compound  symmetry  method  V/N [A^3/atom]
ordered Mg₀.₂₅Zn₀.₇₅O  P3m1  GGA-PBE  12